[HSE06] rhombohedral B3AlAsSb3 (space group No. 160): E_f = 0.30 eV atom⁻¹
[PET-OMAD-S (machine-learned potential)] tetragonal ZrGeO4 (space group No. 88), under 5 GPa: bulk modulus K = 240 GPa [expt.: ZrGeO4 (I41/a) at ambient pressure: bulk modulus 238 GPa]